Calculated properties

V_OH defect (one H inside an O vacancy) in a-In-Ga-Zn-O with In:Ga:Zn = 1:3:2 (Zn–H–In bridge in charge state -1, Zn–H 1.86 Å, H–In 1.89 Å, min. H···O separation 2.38 Å) was studied in r2SCAN (remark: a learned potential made the glass; this method's wavenumbers just missed their lab check), where its highest harmonic wavenumber of H equals 1346 1/cm and its Bader charge on H equals -0.48 e.

Within r2SCAN, an O vacancy holding one H in amorphous In-Ga-Zn oxide (In:Ga:Zn = 2:1:3) (charge -1, with H bonded to Zn at 1.54 Å, In at 2.20 Å, and 2.34 Å from the nearest O) (remark: a learned potential made the glass; this method's wavenumbers just missed their lab check) is found to have a highest harmonic wavenumber of H of 1831 1/cm and a Bader charge on H of -0.41 e.

Within r2SCAN, interstitial H in amorphous In-Ga-Zn oxide (In:Ga:Zn = 2:1:1) (charge -1, with H bonded to Ga at 1.57 Å, and 2.59 Å from the nearest O) (remark: a learned potential made the glass; this method's wavenumbers just missed their lab check) is found to have a highest harmonic wavenumber of H of 1818 1/cm and a Bader charge on H of -0.41 e.

interstitial H in amorphous In-Ga-Zn oxide (In:Ga:Zn = 1:2:1) (charge -1, with H bonded to Ga at 1.57 Å, and 2.54 Å from the nearest O) was studied in r2SCAN (remark: a learned potential made the glass; this method's wavenumbers just missed their lab check), where its highest harmonic wavenumber of H equals 1857 1/cm and its Bader charge on H equals -0.39 e.

Within r2SCAN, interstitial H in amorphous InGaZnO4 (charge -1, with H bonded to Zn at 1.62 Å, In at 1.90 Å, and 2.70 Å from the nearest O) (remark: a learned potential made the glass; this method's wavenumbers just missed their lab check) is found to have a highest harmonic wavenumber of H of 1737 1/cm and a Bader charge on H of -0.44 e.

H interstitial in amorphous Ga-Zn-O (Ga:Zn = 1:1) (charge: -1, H–Ga bond: 1.55 Å, nearest O to H: 2.68 Å) was studied in r2SCAN (remark: a learned potential made the glass; this method's wavenumbers just missed their lab check), where its highest harmonic wavenumber of H equals 1948 1/cm and its Bader charge on H equals -0.41 e.

V_OH defect (one H inside an O vacancy) in a-In-Ga-Zn-O with In:Ga:Zn = 1:3:6 (charge state -1, H bonded to two Zn atoms (1.65 and 1.66 Å), closest O 2.59 Å away from H) was studied in r2SCAN (remark: a learned potential made the glass; this method's wavenumbers just missed their lab check), where its highest harmonic wavenumber of H equals 1759 1/cm and its Bader charge on H equals -0.46 e.

Within r2SCAN, H interstitial in amorphous Sn-Zn-O (Sn:Zn = 1:2) (charge state -1, H bonded to two Zn atoms (1.61 and 1.97 Å), closest O 2.71 Å away from H) (remark: a learned potential made the glass; this method's wavenumbers just missed their lab check) is found to have a highest harmonic wavenumber of H of 1570 1/cm and a Bader charge on H of -0.43 e.

Within r2SCAN, H interstitial in amorphous In-Ga-O (In:Ga = 1:1) (charge: -1, H–In bond: 1.68 Å, nearest O to H: 2.53 Å) (remark: a learned potential made the glass; this method's wavenumbers just missed their lab check) is found to have a highest harmonic wavenumber of H of 1925 1/cm and a Bader charge on H of -0.29 e.

Within r2SCAN, an H-occupied O vacancy in amorphous In-Zn oxide with In:Zn = 1:5 (charge: -1, H–Zn bonds: 1.56 Å, 1.93 Å, 2.07 Å, H to nearest O: 2.34 Å) (remark: a learned potential made the glass; this method's wavenumbers just missed their lab check) is found to have a highest harmonic wavenumber of H of 1814 1/cm and a Bader charge on H of -0.43 e.

an O vacancy holding one H in amorphous In-Sn oxide (In:Sn = 9:1) (charge -1, with H bonded to In at 1.79 Å, In at 2.10 Å, and 2.42 Å from the nearest O) was studied in r2SCAN (remark: a learned potential made the glass; this method's wavenumbers just missed their lab check), where its highest harmonic wavenumber of H equals 1495 1/cm and its Bader charge on H equals -0.40 e.

Within r2SCAN, H_i in a-In-Sn-Zn-O (In:Sn:Zn = 3:1:2) (Zn–H–In bridge in charge state -1, Zn–H 1.72 Å, H–In 1.83 Å, min. H···O separation 2.41 Å) (remark: a learned potential made the glass; this method's wavenumbers just missed their lab check) is found to have a highest harmonic wavenumber of H of 1626 1/cm and a Bader charge on H of -0.43 e.

V_OH defect (one H inside an O vacancy) in a-In-Ga-Zn-O with In:Ga:Zn = 4:2:3 (Ga–H–In bridge in charge state +1, Ga–H 1.63 Å, H–In 2.00 Å, min. H···O separation 2.80 Å) was studied in r2SCAN (remark: a learned potential made the glass; this method's wavenumbers just missed their lab check), where its highest harmonic wavenumber of H equals 1703 1/cm and its Bader charge on H equals -0.45 e.

interstitial H in amorphous In-Ga-Zn oxide (In:Ga:Zn = 5:1:3) (charge -1, with H bonded to In at 1.88 Å, In at 1.91 Å, and 2.29 Å from the nearest O) was studied in r2SCAN (remark: a learned potential made the glass; this method's wavenumbers just missed their lab check), where its highest harmonic wavenumber of H equals 1426 1/cm and its Bader charge on H equals -0.43 e.

Within r2SCAN, V_OH defect (one H inside an O vacancy) in a-In-Ga-Zn-O with In:Ga:Zn = 3:1:2 (Zn–H–In bridge in charge state -1, Zn–H 1.62 Å, H–In 2.07 Å, min. H···O separation 2.64 Å) (remark: a learned potential made the glass; this method's wavenumbers just missed their lab check) is found to have a highest harmonic wavenumber of H of 1484 1/cm and a Bader charge on H of -0.45 e.

an O vacancy holding one H in amorphous In-Ga-Zn oxide (In:Ga:Zn = 1:1:4) (charge -1, with H bonded to Ga at 1.61 Å, Zn at 1.80 Å, and 2.78 Å from the nearest O) was studied in r2SCAN (remark: a learned potential made the glass; this method's wavenumbers just missed their lab check), where its highest harmonic wavenumber of H equals 1725 1/cm and its Bader charge on H equals -0.47 e.

Within r2SCAN, H interstitial in amorphous In-Zn-O (In:Zn = 2:1) (charge state -1, H bonded to two In atoms (1.80 and 1.92 Å), closest O 2.56 Å away from H) (remark: a learned potential made the glass; this method's wavenumbers just missed their lab check) is found to have a highest harmonic wavenumber of H of 1675 1/cm and a Bader charge on H of -0.43 e.

H_i in a-In-Ga-Zn-O (In:Ga:Zn = 2:1:2) (Zn–H–In bridge in charge state -1, Zn–H 1.83 Å, H–In 1.88 Å, min. H···O separation 2.54 Å) was studied in r2SCAN (remark: a learned potential made the glass; this method's wavenumbers just missed their lab check), where its highest harmonic wavenumber of H equals 1378 1/cm and its Bader charge on H equals -0.43 e.

Within r2SCAN, interstitial H in amorphous In2O3 (charge -1, with H bonded to In at 1.86 Å, In at 1.92 Å, and 2.47 Å from the nearest O) (remark: a learned potential made the glass; this method's wavenumbers just missed their lab check) is found to have a highest harmonic wavenumber of H of 1560 1/cm and a Bader charge on H of -0.45 e.

Within r2SCAN, H_i in a-In-Ga-Zn-O (In:Ga:Zn = 1:4:1) (Zn–H–Ga bridge in charge state -1, Zn–H 1.58 Å, H–Ga 1.79 Å, min. H···O separation 2.38 Å) (remark: a learned potential made the glass; this method's wavenumbers just missed their lab check) is found to have a highest harmonic wavenumber of H of 1756 1/cm and a Bader charge on H of -0.43 e.

Within r2SCAN, H interstitial in amorphous In-Ga-O (In:Ga = 3:1) (charge state -1, H bonded to two In atoms (1.81 and 2.35 Å), closest O 2.60 Å away from H) (remark: a learned potential made the glass; this method's wavenumbers just missed their lab check) is found to have a highest harmonic wavenumber of H of 1479 1/cm and a Bader charge on H of -0.43 e.